Relaxed structures from a DFT study of N on O's site near the interface of SiO2 on the polar faces of GaN

They can include metastable forms and reference structures, such as a clean host or a free molecule. Learned potentials proposed many of the starting structures, and made any amorphous part.

A periodic cell (Ga79H6N76O72Si33, charge +1, net moment 2 μB), relaxed in HSE06:
266
Lattice="11.4786 0 0 -0.4415 11.4701 0 0.483 -0.349 25.1699" pbc="T T T"
N 2.287 8.846 0.442
N 8.441 7.205 0.515
N 4.576 11.112 0.605
N 9.365 4.182 0.699
N 6.233 4.879 0.746
N 3.209 5.73 0.712
N 0.104 6.477 0.717
N 5.396 8.012 0.688
N 0.994 3.465 0.848
N 10.692 9.561 0.824
N 7.702 10.351 0.847
N 1.87 0.454 0.851
N 10.296 1.188 0.907
N 7.179 1.924 0.899
N 4.093 2.719 0.968
Ga 4.057 9.347 1.217
Ga 3.701 0.881 1.349
Ga 7.998 5.43 1.262
Ga 1.866 7.057 1.262
Ga 10.239 7.733 1.251
Ga 7.181 8.546 1.325
Ga 1.009 10.085 1.317
Ga 6.74 0.113 1.383
Ga 8.958 2.431 1.432
Ga 2.747 3.993 1.43
Ga 11.106 4.736 1.358
Ga 4.982 6.201 1.366
Ga 0.546 1.702 1.496
Ga 5.862 3.184 1.522
Ga 9.438 10.887 1.488
N 1.881 7.04 3.244
N 10.233 7.769 3.239
N 4.074 9.312 3.216
N 6.733 0.115 3.343
N 3.66 0.885 3.329
N 11.128 4.718 3.315
N 8.041 5.49 3.251
N 4.969 6.252 3.307
N 7.171 8.531 3.276
N 1.003 10.063 3.278
N 0.564 1.673 3.416
N 8.933 2.433 3.384
N 5.85 3.187 3.435
N 2.748 3.973 3.363
N 9.399 10.84 3.411
Ga 3.199 5.764 3.936
Ga 0.102 6.516 3.891
Ga 8.489 7.254 3.925
Ga 5.396 8.043 3.912
Ga 2.331 8.808 3.918
Ga 10.722 9.534 3.934
Ga 4.525 11.073 3.949
Ga 1.893 0.371 3.952
Ga 10.268 1.165 4.011
Ga 7.172 1.896 3.998
Ga 4.065 2.675 3.99
Ga 0.982 3.47 3.985
Ga 9.357 4.235 3.952
Ga 6.298 4.992 3.969
Ga 7.617 10.309 3.958
N 1.877 0.371 5.909
N 7.156 1.905 5.937
N 4.06 2.684 5.944
N 0.98 3.454 5.918
N 9.353 4.235 5.905
N 6.287 4.992 5.918
N 3.212 5.752 5.884
N 0.109 6.511 5.867
N 8.488 7.265 5.89
N 5.409 8.037 5.888
N 2.334 8.815 5.883
N 10.727 9.545 5.888
N 7.618 10.311 5.915
N 4.528 11.078 5.917
N 10.265 1.153 5.96
Ga 6.741 0.118 6.546
Ga 3.634 0.884 6.533
Ga 0.574 1.664 6.539
Ga 8.92 2.443 6.52
Ga 5.842 3.206 6.538
Ga 2.733 3.984 6.538
Ga 11.129 4.721 6.512
Ga 1.889 7.023 6.484
Ga 10.253 7.777 6.517
Ga 7.173 8.536 6.55
Ga 4.096 9.297 6.55
Ga 0.996 10.067 6.544
Ga 9.396 10.808 6.525
Ga 8.036 5.498 6.573
Ga 4.967 6.258 6.554
N 1.912 7.024 8.416
N 6.751 0.122 8.507
N 3.626 0.888 8.493
N 0.584 1.658 8.5
N 8.902 2.441 8.452
N 5.83 3.213 8.492
N 2.702 3.995 8.485
N 11.123 4.699 8.46
N 8.016 5.493 8.541
N 4.973 6.251 8.523
N 10.247 7.779 8.477
N 7.185 8.542 8.521
N 4.112 9.295 8.535
N 0.995 10.072 8.525
N 9.415 10.794 8.482
Ga 10.248 1.159 8.984
Ga 4.036 2.719 9.037
Ga 0.142 6.501 8.977
Ga 7.148 1.93 9.109
Ga 9.355 4.208 9.108
Ga 2.313 8.776 9.099
Ga 7.655 10.326 9.146
Ga 4.535 11.116 9.081
Ga 1.878 0.38 9.169
Ga 0.959 3.446 9.161
Ga 6.253 4.968 9.221
Ga 3.199 5.755 9.158
Ga 8.496 7.264 9.174
Ga 5.452 8.003 9.172
Ga 10.727 9.525 9.17
N 0.208 6.504 10.847
N 10.213 1.17 10.864
N 3.976 2.745 10.932
N 7.109 1.933 11.064
N 9.341 4.196 11.052
N 3.212 5.748 11.091
N 2.354 8.784 11.054
N 7.721 10.357 11.105
N 4.517 11.132 11.079
N 1.897 0.387 11.23
N 0.883 3.415 11.191
N 6.207 4.939 11.244
N 8.496 7.252 11.155
N 5.474 8.032 11.202
N 10.773 9.471 11.233
Ga 4.115 9.315 11.398
Ga 3.703 1.016 11.609
Ga 8.906 2.404 11.626
Ga 11.087 4.828 11.583
Ga 10.331 7.577 11.639
Ga 9.524 10.899 11.636
Ga 6.774 0.144 11.684
Ga 0.413 1.566 11.668
Ga 5.712 3.104 11.708
Ga 1.876 6.985 11.743
Ga 2.697 3.979 11.774
Ga 8.009 5.436 11.763
Ga 1.079 10.023 11.837
Ga 4.905 6.252 11.928
Ga 7.262 8.599 11.85
O 10.629 6.043 13.043
O 10.991 0.357 13.147
O 4.93 2.09 13.213
H 2.711 3.906 13.306
H 1.664 6.982 13.265
O 8.949 2.003 13.396
O 6.144 11.234 13.429
O 8.192 5.321 13.558
O 1.581 9.846 13.608
O 7.425 8.918 13.652
O 4.788 6.403 13.764
Si 9.851 0.954 14.203
Si 9.611 5.591 14.239
Si 7.122 10.343 14.34
O 8.524 11.131 14.661
Si 4.995 2.48 14.793
O 6.088 3.676 14.909
Si 2.241 9.346 14.944
O 10.16 4.269 14.97
O 3.143 8.037 14.955
Si 3.959 6.617 15.12
N 3.582 10.507 15.235
O 2.836 5.453 15.304
O 9.634 6.837 15.279
O 10.584 1.689 15.439
O 3.541 2.894 15.356
O 5.488 1.235 15.725
O 0.999 3.476 15.678
O 6.223 10.251 15.721
Si 10.903 3.207 15.925
Si 2.503 4 15.936
O 7.41 5.827 16.065
Si 4.987 11.168 16.133
Si 6.817 4.309 16.211
O 1.397 9.509 16.269
O 4.811 6.751 16.525
Si 8.549 6.941 16.46
O 7.922 3.265 16.74
O 8.181 8.511 16.688
O 10.44 9.908 16.928
O 5.658 4.432 17.339
O 10.377 3.342 17.466
O 2.635 4.122 17.515
Si 0.425 9.585 17.557
Si 8.963 9.644 17.555
O 4.433 10.863 17.59
O 8.036 10.956 17.765
Si 5.299 5.927 17.869
O 9.148 6.475 17.884
Si 8.861 3.198 18.071
O 0.487 8.164 18.333
O 0.949 10.788 18.513
O 6.629 6.432 18.692
O 8.646 1.819 18.867
Si 2.763 4.873 18.921
O 4.077 5.828 18.911
Si 8.052 0.342 19.098
O 8.391 4.366 19.097
Si 8.164 5.973 19.076
O 9.331 9.179 19.061
Si 4.95 -0.147 19.166
O 1.478 5.812 19.197
O 6.467 0.356 19.322
O 4.004 1.149 19.331
Si 0.993 7.294 19.617
Si 1.23 -0.135 20.047
O 2.924 3.663 19.955
O 4.078 10.025 20.043
O 2.268 8.068 20.227
O 1.642 1.415 20.251
Si 3.121 2.111 20.312
Si 9.463 10.086 20.406
O 8.21 11.096 20.421
O 8.619 6.624 20.468
O 10.741 11.063 20.459
O 11.249 7.105 20.676
Si 2.89 9.37 20.96
O 1.738 10.498 21.037
Si 9.789 7.344 21.327
O 9.536 8.934 21.511
O 3.928 2.198 21.698
O 5.335 0.048 22.341
O 3.237 8.913 22.475
Si 4.812 1.478 22.826
O 9.653 6.739 22.841
O 5.718 8.952 23.406
O 4.925 4.492 23.489
O 11.053 4.583 23.542
O 1.126 7.629 23.513
O 6.019 2.244 23.587
O 9.774 2.227 23.613
O 8.356 4.411 23.637
O 2.328 5.033 23.555
O 1.107 1.164 23.734
O 6.963 6.56 23.657
O 7.771 -0.259 23.813
O 4.261 6.914 23.81
O 8.306 8.628 23.829
Si 2.286 8.683 23.794
O 9.89 10.648 23.834
Ga 5.586 10.691 23.781
Ga 0.763 5.88 23.929
Si 8.514 7.043 23.95
O 1.644 10.184 23.872
O 3.683 1.02 23.962
Si 9.782 3.763 24.045
Ga 6.596 4.007 23.966
Ga 10.84 0.887 24.105
Si 3.773 5.38 24.085
Si 5.725 7.554 24.088
Si 2.298 0.261 24.265
Si 8.428 10.159 24.251
H 7.632 1.541 25.045
H 1.487 3.061 24.996
H 11.121 9.334 24.98
H 4.662 2.389 25.125

A periodic cell (Ga79H6N76O72Si33, net moment 1 μB), relaxed in HSE06:
266
Lattice="11.4786 0 0 -0.4415 11.4701 0 0.483 -0.349 25.1699" pbc="T T T"
N 2.306 8.853 0.442
N 8.459 7.21 0.511
N 4.593 11.12 0.616
N 9.381 4.189 0.706
N 6.247 4.884 0.749
N 3.223 5.737 0.722
N 0.12 6.486 0.725
N 5.41 8.015 0.697
N 10.71 9.569 0.831
N 1.891 0.466 0.851
N 10.312 1.194 0.913
N 7.196 1.93 0.906
N 1.009 3.472 0.856
N 7.719 10.357 0.856
N 4.109 2.724 0.971
Ga 4.072 9.353 1.226
Ga 8.012 5.438 1.266
Ga 1.882 7.068 1.27
Ga 10.255 7.741 1.258
Ga 7.198 8.55 1.329
Ga 1.031 10.093 1.318
Ga 6.757 0.118 1.395
Ga 3.718 0.887 1.362
Ga 8.976 2.438 1.441
Ga 2.763 3.998 1.44
Ga 11.123 4.744 1.367
Ga 4.997 6.205 1.376
Ga 0.563 1.706 1.502
Ga 5.877 3.19 1.529
Ga 9.454 10.893 1.498
N 10.249 7.777 3.246
N 4.089 9.319 3.224
N 3.676 0.891 3.338
N 11.145 4.726 3.323
N 8.056 5.498 3.256
N 4.983 6.258 3.316
N 1.897 7.049 3.252
N 7.187 8.537 3.281
N 1.021 10.071 3.28
N 6.749 0.122 3.351
N 0.582 1.678 3.421
N 8.949 2.44 3.392
N 5.865 3.193 3.441
N 2.764 3.98 3.372
N 9.416 10.847 3.42
Ga 0.118 6.524 3.905
Ga 8.504 7.262 3.936
Ga 5.411 8.051 3.924
Ga 2.346 8.817 3.932
Ga 10.741 9.542 3.946
Ga 1.909 0.377 3.967
Ga 10.287 1.172 4.024
Ga 7.188 1.903 4.01
Ga 4.081 2.681 4.004
Ga 0.997 3.475 3.998
Ga 9.372 4.243 3.963
Ga 6.313 4.999 3.98
Ga 3.213 5.772 3.95
Ga 7.633 10.316 3.971
Ga 4.541 11.08 3.963
N 1.893 0.376 5.92
N 7.172 1.913 5.945
N 0.995 3.458 5.928
N 9.369 4.243 5.912
N 6.302 5 5.926
N 3.225 5.761 5.896
N 0.126 6.519 5.877
N 8.502 7.273 5.898
N 5.422 8.048 5.895
N 2.348 8.825 5.893
N 10.747 9.553 5.899
N 7.633 10.319 5.925
N 4.542 11.085 5.926
N 10.285 1.16 5.969
N 4.074 2.689 5.953
Ga 8.938 2.45 6.533
Ga 11.146 4.728 6.528
Ga 1.904 7.036 6.506
Ga 10.268 7.786 6.533
Ga 9.413 10.815 6.539
Ga 6.753 0.125 6.564
Ga 3.648 0.888 6.556
Ga 0.594 1.667 6.565
Ga 5.855 3.214 6.552
Ga 2.748 3.991 6.554
Ga 8.051 5.506 6.588
Ga 4.981 6.269 6.569
Ga 7.184 8.542 6.566
Ga 4.109 9.306 6.574
Ga 1.014 10.075 6.575
N 1.927 7.041 8.435
N 6.762 0.131 8.518
N 3.64 0.89 8.506
N 0.608 1.657 8.522
N 8.921 2.447 8.459
N 5.841 3.222 8.498
N 2.716 4.001 8.493
N 11.14 4.708 8.471
N 4.987 6.267 8.531
N 10.259 7.788 8.485
N 7.193 8.547 8.53
N 4.123 9.307 8.549
N 9.433 10.803 8.486
N 8.03 5.501 8.551
N 1.015 10.081 8.552
Ga 10.267 1.165 9.005
Ga 0.156 6.513 8.997
Ga 7.164 1.942 9.12
Ga 4.047 2.717 9.057
Ga 9.371 4.213 9.123
Ga 4.546 11.123 9.123
Ga 1.907 0.383 9.23
Ga 0.974 3.45 9.181
Ga 6.261 4.978 9.233
Ga 3.213 5.764 9.169
Ga 8.508 7.275 9.191
Ga 5.456 8.02 9.205
Ga 2.333 8.789 9.152
Ga 10.743 9.534 9.197
Ga 7.672 10.333 9.153
N 10.232 1.177 10.881
N 3.983 2.743 10.94
N 0.218 6.515 10.863
N 7.126 1.954 11.066
N 9.354 4.199 11.06
N 3.227 5.755 11.09
N 2.373 8.796 11.109
N 7.739 10.361 11.098
N 4.54 11.144 11.104
N 0.893 3.42 11.202
N 6.213 4.949 11.246
N 8.505 7.261 11.168
N 5.478 8.048 11.224
N 10.777 9.478 11.227
N 1.929 0.388 11.294
Ga 4.127 9.342 11.494
Ga 11.101 4.836 11.598
Ga 6.804 0.157 11.68
Ga 3.751 1.032 11.741
Ga 0.433 1.562 11.695
Ga 8.922 2.408 11.653
Ga 5.716 3.112 11.706
Ga 10.343 7.59 11.659
Ga 9.535 10.902 11.657
Ga 2.714 3.987 11.776
Ga 8.016 5.441 11.761
Ga 1.893 6.984 11.777
Ga 4.909 6.261 11.95
Ga 7.268 8.615 11.867
Ga 1.071 10.016 11.926
O 10.619 6.031 13.05
O 10.972 0.335 13.163
O 4.874 2.054 13.195
H 2.724 3.924 13.306
H 1.679 6.87 13.287
O 6.714 -0.1 13.432
O 8.966 1.996 13.417
O 8.179 5.295 13.551
O 7.401 8.96 13.655
O 1.279 9.643 13.686
O 4.777 6.384 13.777
Si 9.842 0.928 14.236
Si 9.596 5.569 14.238
Si 7.099 10.379 14.376
N 3.592 10.554 14.749
O 8.531 11.115 14.736
Si 4.938 2.423 14.796
O 6.037 3.629 14.881
O 3.103 8.034 14.919
Si 2.288 9.428 14.909
O 10.13 4.247 14.971
Si 3.912 6.645 15.112
O 3.483 2.894 15.318
O 2.807 5.457 15.307
O 9.605 6.815 15.272
O 10.59 1.674 15.456
O 5.384 1.192 15.73
O 0.963 3.495 15.692
O 6.12 10.247 15.68
Si 10.877 3.197 15.936
Si 2.476 4.004 15.927
Si 4.744 11.064 15.937
O 7.354 5.825 16.03
Si 6.761 4.301 16.167
O 1.516 9.583 16.308
Si 8.505 6.924 16.436
O 4.765 6.761 16.527
O 7.885 3.282 16.704
O 8.173 8.499 16.665
O 10.48 9.847 16.85
O 5.61 4.429 17.304
O 4.227 10.793 17.448
O 10.327 3.326 17.471
O 2.618 4.101 17.508
Si 0.469 9.576 17.51
Si 9.005 9.631 17.487
O 8.096 10.954 17.676
Si 5.254 5.92 17.848
O 9.098 6.443 17.861
Si 8.798 3.184 18.046
O 0.517 8.146 18.291
O 0.874 10.777 18.534
O 6.586 6.414 18.679
O 8.542 1.801 18.819
Si 2.736 4.847 18.915
O 4.048 5.804 18.911
Si 4.858 -0.203 18.987
Si 7.99 0.295 18.983
O 9.369 9.191 19.008
O 6.402 0.236 19.13
O 8.338 4.344 19.09
Si 8.117 5.951 19.055
O 1.445 5.779 19.201
O 3.978 1.135 19.251
Si 0.975 7.279 19.584
O 2.896 3.631 19.945
O 3.998 10.028 19.973
Si 1.177 -0.158 20.063
O 2.252 8.022 20.232
O 1.644 1.376 20.28
Si 3.123 2.073 20.27
O 8.135 11.069 20.329
O 8.584 6.608 20.445
Si 9.417 10.096 20.356
O 10.68 11.091 20.494
O 11.212 7.124 20.635
Si 2.856 9.353 20.924
O 1.664 10.436 21.044
Si 9.751 7.353 21.285
O 9.459 8.937 21.466
O 3.966 2.165 21.642
O 5.351 0.032 22.35
O 3.242 8.912 22.446
Si 4.83 1.473 22.799
O 9.641 6.752 22.81
O 5.723 8.959 23.426
O 4.933 4.494 23.501
O 11.058 4.605 23.55
O 1.139 7.643 23.521
O 6.035 2.248 23.562
O 9.795 2.236 23.622
O 8.366 4.413 23.645
O 2.337 5.038 23.569
O 1.121 1.171 23.743
O 6.971 6.565 23.662
O 7.789 -0.25 23.824
O 4.271 6.919 23.817
O 8.315 8.635 23.839
Si 2.31 8.692 23.777
O 9.907 10.649 23.843
Ga 5.603 10.699 23.793
O 3.695 1.047 23.945
Ga 0.775 5.895 23.934
Si 8.525 7.05 23.941
O 1.678 10.196 23.875
Ga 6.606 4.004 23.965
Ga 10.855 0.89 24.108
Si 9.796 3.772 24.052
Si 3.783 5.386 24.096
Si 5.735 7.558 24.099
Si 2.321 0.275 24.263
Si 8.444 10.165 24.259
H 1.503 3.068 25.005
H 11.137 9.342 24.986
H 7.651 1.544 25.052
H 4.669 2.388 25.126

A periodic cell (Ga79H6N76O72Si33, charge -1), relaxed in HSE06:
266
Lattice="11.4786 0 0 -0.4415 11.4701 0 0.483 -0.349 25.1699" pbc="T T T"
N 2.343 8.881 0.43
N 8.488 7.24 0.505
N 4.621 11.151 0.643
N 9.406 4.22 0.718
N 3.244 5.764 0.74
N 0.145 6.523 0.736
N 5.436 8.033 0.714
N 1.933 0.503 0.828
N 6.269 4.907 0.751
N 10.744 9.604 0.834
N 10.337 1.221 0.924
N 7.221 1.956 0.917
N 1.034 3.504 0.869
N 7.746 10.381 0.864
N 4.132 2.747 0.974
Ga 4.097 9.376 1.242
Ga 8.032 5.47 1.276
Ga 1.908 7.106 1.283
Ga 10.28 7.776 1.275
Ga 7.224 8.573 1.343
Ga 1.071 10.124 1.309
Ga 6.788 0.144 1.422
Ga 3.745 0.914 1.395
Ga 11.148 4.78 1.384
Ga 5.02 6.226 1.396
Ga 0.595 1.731 1.505
Ga 9.001 2.469 1.458
Ga 5.899 3.218 1.541
Ga 2.788 4.026 1.464
Ga 9.481 10.92 1.515
N 4.109 9.351 3.238
N 11.164 4.762 3.337
N 8.071 5.534 3.268
N 5 6.289 3.332
N 1.917 7.085 3.265
N 10.267 7.812 3.262
N 7.205 8.569 3.294
N 1.044 10.107 3.278
N 6.77 0.153 3.371
N 3.695 0.923 3.358
N 0.605 1.708 3.426
N 8.968 2.474 3.405
N 2.786 4.014 3.393
N 9.434 10.877 3.435
N 5.882 3.226 3.453
Ga 0.141 6.561 3.93
Ga 1.927 0.405 3.995
Ga 10.308 1.205 4.04
Ga 7.205 1.935 4.035
Ga 4.099 2.713 4.034
Ga 1.014 3.506 4.016
Ga 9.39 4.279 3.981
Ga 6.327 5.034 4.007
Ga 3.231 5.811 3.983
Ga 8.52 7.298 3.962
Ga 5.428 8.083 3.952
Ga 2.365 8.853 3.957
Ga 10.768 9.577 3.967
Ga 7.651 10.344 4.003
Ga 4.56 11.108 3.992
N 1.907 0.406 5.944
N 1.006 3.494 5.942
N 9.381 4.282 5.927
N 3.239 5.807 5.927
N 0.144 6.56 5.899
N 8.508 7.315 5.922
N 5.431 8.088 5.916
N 2.364 8.863 5.911
N 10.768 9.59 5.918
N 4.553 11.118 5.945
N 10.299 1.197 5.979
N 7.181 1.948 5.965
N 4.085 2.722 5.977
N 6.306 5.044 5.95
N 7.64 10.352 5.954
Ga 6.754 0.159 6.607
Ga 3.664 0.915 6.598
Ga 0.608 1.701 6.59
Ga 8.949 2.485 6.552
Ga 5.867 3.255 6.582
Ga 2.759 4.033 6.577
Ga 11.16 4.769 6.554
Ga 8.06 5.543 6.614
Ga 4.994 6.323 6.626
Ga 1.921 7.087 6.56
Ga 10.278 7.824 6.557
Ga 7.181 8.577 6.62
Ga 4.119 9.343 6.623
Ga 1.038 10.104 6.626
Ga 9.426 10.851 6.56
N 3.652 0.917 8.542
N 0.615 1.696 8.54
N 8.925 2.484 8.472
N 5.847 3.272 8.521
N 2.721 4.049 8.507
N 11.148 4.755 8.492
N 1.94 7.106 8.489
N 10.259 7.826 8.501
N 9.44 10.842 8.498
N 6.75 0.167 8.555
N 8.033 5.536 8.568
N 4.994 6.342 8.588
N 7.171 8.582 8.584
N 4.126 9.351 8.573
N 1.039 10.105 8.6
Ga 10.272 1.203 9.025
Ga 0.168 6.566 9.033
Ga 7.164 1.979 9.144
Ga 4.048 2.754 9.067
Ga 9.376 4.251 9.143
Ga 0.982 3.491 9.203
Ga 3.22 5.811 9.209
Ga 8.504 7.312 9.214
Ga 10.752 9.571 9.215
Ga 7.674 10.371 9.175
Ga 4.535 11.125 9.232
Ga 1.913 0.416 9.268
Ga 6.257 5.036 9.268
Ga 2.39 8.845 9.296
Ga 5.412 8.114 9.361
N 10.231 1.217 10.897
N 3.972 2.793 10.937
N 0.217 6.569 10.899
N 7.127 2 11.088
N 9.357 4.229 11.072
N 3.229 5.796 11.121
N 7.741 10.398 11.106
N 0.894 3.46 11.213
N 8.505 7.28 11.183
N 2.441 8.86 11.243
N 10.761 9.515 11.221
N 4.526 11.178 11.179
N 1.918 0.421 11.322
N 6.2 5.008 11.279
N 5.419 8.17 11.376
Ga 11.107 4.876 11.612
Ga 6.79 0.192 11.684
Ga 3.747 1.078 11.747
Ga 0.434 1.598 11.71
Ga 8.921 2.442 11.677
Ga 5.703 3.16 11.701
Ga 10.333 7.638 11.677
Ga 9.528 10.935 11.661
Ga 2.717 4.033 11.792
Ga 8.015 5.466 11.782
Ga 1.905 7.044 11.828
Ga 7.255 8.64 11.868
Ga 4.893 6.355 12
Ga 1.052 10.026 11.952
Ga 4.091 9.536 12.193
O 4.861 2.058 13.15
O 10.61 6.009 13.079
O 10.984 0.36 13.168
H 2.731 3.888 13.315
H 1.679 6.745 13.309
O 8.95 1.977 13.433
O 6.301 11.258 13.414
O 8.181 5.212 13.565
O 7.56 8.905 13.643
O 1.11 9.449 13.67
O 4.688 6.476 13.831
Si 9.838 0.911 14.241
Si 9.596 5.508 14.251
N 3.671 10.163 14.269
Si 7.165 10.296 14.362
O 8.558 11.082 14.73
Si 4.894 2.3 14.767
Si 2.259 9.307 14.795
O 5.96 3.534 14.921
O 10.144 4.198 14.998
O 2.757 7.796 15.133
Si 3.794 6.571 15.17
O 3.434 2.702 15.332
O 2.84 5.258 15.288
O 9.572 6.739 15.296
O 5.32 0.958 15.515
O 10.545 1.622 15.501
O 6.146 10.108 15.614
Si 4.669 10.803 15.578
O 0.939 3.385 15.758
Si 2.47 3.846 15.941
Si 10.846 3.136 15.98
O 7.267 5.79 16.015
Si 6.696 4.257 16.168
O 1.573 9.759 16.206
Si 8.446 6.858 16.427
O 4.673 6.689 16.579
O 8.157 8.439 16.646
O 7.857 3.271 16.682
O 10.507 9.745 16.737
O 4.088 10.63 17.136
O 5.576 4.367 17.334
Si 0.517 9.558 17.385
Si 9.043 9.574 17.402
O 10.272 3.261 17.511
O 2.647 3.982 17.515
O 8.161 10.918 17.566
Si 5.193 5.851 17.882
O 9.025 6.362 17.854
Si 8.727 3.128 18.045
O 0.603 8.108 18.155
O 0.814 10.735 18.475
O 6.526 6.354 18.71
Si 4.303 11.143 18.671
O 6.315 0.031 18.845
Si 7.905 0.194 18.833
O 8.391 1.732 18.763
Si 2.691 4.75 18.911
O 9.408 9.159 18.931
O 3.936 1.061 19.012
O 4.004 5.704 18.962
O 8.275 4.275 19.111
O 1.385 5.691 19.128
Si 8.06 5.886 19.063
Si 0.962 7.221 19.472
O 3.855 9.987 19.77
O 2.824 3.522 19.933
Si 1.123 -0.249 20.013
Si 3.159 1.956 20.142
O 2.259 7.89 20.16
O 8.033 10.981 20.202
O 1.699 1.237 20.276
Si 9.365 10.076 20.269
O 8.557 6.56 20.436
O 10.604 11.104 20.43
O 11.176 7.133 20.518
Si 2.809 9.266 20.806
O 1.534 10.246 20.971
Si 9.735 7.347 21.225
O 9.41 8.928 21.394
O 4.104 2.053 21.451
O 3.252 8.864 22.332
O 5.353 -0.014 22.387
Si 4.879 1.471 22.728
O 9.653 6.783 22.773
O 6.091 2.265 23.463
O 4.937 4.487 23.535
O 1.163 7.691 23.521
O 5.721 8.981 23.465
O 9.834 2.271 23.632
O 11.073 4.657 23.565
O 2.352 5.073 23.586
O 1.139 1.181 23.738
O 8.388 4.436 23.653
O 6.997 6.593 23.664
Si 2.371 8.717 23.715
O 7.817 -0.224 23.836
O 4.299 6.929 23.822
O 8.341 8.665 23.832
O 1.828 10.252 23.82
Ga 5.631 10.721 23.84
O 9.935 10.672 23.848
O 3.703 1.179 23.879
Ga 0.797 5.944 23.948
Si 8.555 7.079 23.927
Ga 6.627 4.005 23.957
Ga 10.88 0.913 24.121
Si 9.822 3.806 24.066
Si 3.8 5.403 24.118
Si 5.759 7.574 24.119
Si 2.381 0.331 24.236
Si 8.472 10.19 24.267
H 1.533 3.111 25.017
H 11.156 9.37 24.99
H 7.681 1.562 25.064
H 4.653 2.4 25.126
